Simulation summary

## VNbTa₂O₁₀ [#6]
GGA-PBE results
lattice constant a: 3.970 Å
lattice constant b: 3.801 Å
lattice constant c: 12.77 Å
density: 5.736 g/cm³
mean distance to the nearest neighbour: 1.836 Å
β of the conventional cell: 90.02 °

## NbTaHf₂C₄ [#12]
r²SCAN results
lattice constant a: 21.13 Å
lattice constant b: 3.213 Å
lattice constant c: 5.568 Å
density: 11.97 g/cm³
mean distance to the nearest neighbour: 2.258 Å
β of the conventional cell: 95.03 °

## TiHfCN [P4/mmm], +0.75% biaxial strain in the (001) plane
GGA-PBE results
lattice constant a: 3.161 Å
lattice constant c: 4.479 Å
density: 9.363 g/cm³
mean distance to the nearest neighbour: 2.235 Å
shortest distance from Ti to its first shell of neighbours: 2.235 Å
longest distance from Ti to its first shell of neighbours: 2.240 Å

## cupric fluoride [#136]
GGA-PBEsol results
lattice constant a: 4.662 Å
lattice constant c: 3.091 Å
density: 5.020 g/cm³
mean distance to the nearest neighbour: 2.009 Å
shortest distance from F to its first shell of neighbours: 2.009 Å
longest distance from F to its first shell of neighbours: 2.012 Å
experimental value: CuF2 (P21/c): density = 4.85 g/cm³

## Sn₃Se₂Te [#164], +1.5% biaxial strain in the (0001) plane
GGA-PBEsol results
lattice constant a: 4.343 Å
lattice constant c: 10.29 Å
density: 6.340 g/cm³
mean distance to the nearest neighbour: 3.016 Å
shortest distance from Sn to its first shell of neighbours: 2.993 Å
longest distance from Sn to its first shell of neighbours: 3.129 Å

## Cd₃Hg₃STe₅ [#47]
r²SCAN results
lattice constant a: 4.182 Å
lattice constant b: 6.079 Å
lattice constant c: 12.72 Å
density: 8.264 g/cm³
mean distance to the nearest neighbour: 2.924 Å
shortest distance from Cd to its first shell of neighbours: 2.761 Å

## CoRb₂CsF₆ [#2]
PBE+U results
lattice constant a: 6.328 Å
lattice constant b: 6.476 Å
lattice constant c: 6.597 Å

## Ag₂ClBr [#129]
GGA-PBE results
lattice constant a: 4.075 Å
lattice constant c: 11.36 Å
density: 5.829 g/cm³
mean distance to the nearest neighbour: 2.768 Å

## HfNbO4 [R-3m], +3.6% uniaxial strain along [0001]
r²SCAN results
lattice constant a: 3.480 Å
lattice constant c: 18.11 Å
density: 8.795 g/cm³
mean distance to the nearest neighbour: 2.154 Å
shortest distance from Hf to its first shell of neighbours: 2.157 Å
longest distance from Hf to its first shell of neighbours: 2.252 Å

## Bi2Te [P-3m1]
GGA-PBE results
lattice constant a: 4.439 Å
lattice constant c: 24.96 Å
density: 8.509 g/cm³
mean distance to the nearest neighbour: 3.141 Å
shortest distance from Bi to its first shell of neighbours: 3.097 Å
longest distance from Bi to its first shell of neighbours: 3.480 Å

## BST 50/50 [#123], at 12 GPa
GGA-PBE results
lattice constant a: 3.905 Å
lattice constant c: 7.804 Å
density: 5.812 g/cm³
mean distance to the nearest neighbour: 2.102 Å
shortest distance from Sr to its first shell of neighbours: 2.713 Å
longest distance from Sr to its first shell of neighbours: 2.762 Å

## Al₂YInN₄ [#25]
GGA-PBE results
lattice constant a: 3.495 Å
lattice constant b: 4.687 Å
lattice constant c: 6.356 Å
density: 5.004 g/cm³
mean distance to the nearest neighbour: 1.991 Å

## CuPt-ordered In₂SbAs, +1.2% biaxial strain in the (0001) plane
GGA-PBEsol results
lattice constant a: 4.514 Å
lattice constant c: 21.72 Å
density: 5.542 g/cm³
mean distance to the nearest neighbour: 2.697 Å
shortest distance from Sb to its first shell of neighbours: 2.791 Å
longest distance from Sb to its first shell of neighbours: 2.826 Å

## Si₂CO₆ [#5]
LDA results
lattice constant a: 7.473 Å
lattice constant b: 4.802 Å
lattice constant c: 5.044 Å
density: 3.013 g/cm³
mean distance to the nearest neighbour: 1.479 Å
β of the conventional cell: 91.25 °

## Al₄C₂Ge [#160], at 6 GPa
GGA-PBE results
remark: doubtful: the k-mesh, or the interpolation on it, may be too coarse
lattice constant a: 3.177 Å
lattice constant c: 33.20 Å
shortest distance from Al to its first shell of neighbours: 1.864 Å
longest distance from Al to its first shell of neighbours: 2.341 Å

## NbWS2Te2 [P3m1], +3% uniaxial strain along [11-20]
PBE+D3(BJ) results
lattice constant a: 3.396 Å
lattice constant c: 12.79 Å
density: 7.617 g/cm³
mean distance to the nearest neighbour: 2.535 Å
shortest distance from Te to its first shell of neighbours: 2.715 Å
longest distance from Te to its first shell of neighbours: 2.794 Å